Simulation summary

compound & symmetry & method & result \\
\hline
tetragonal Pt$_{3}$Ni & P4/mmm, tetragonal & LDA+SOC & average DOS within approximately ±0.2 eV of the Fermi level 1.738 states/eV per atom; largest local magnetic moment (spin contribution) 0.053 μ_B; largest magnitude of the atomic orbital moment μ$_{L}$ 0.004 μ_B \\
monoclinic MgK$_{2}$SiTeSe$_{3}$ & Cm, monoclinic & LDA & average electron effective mass 0.47 mₑ \\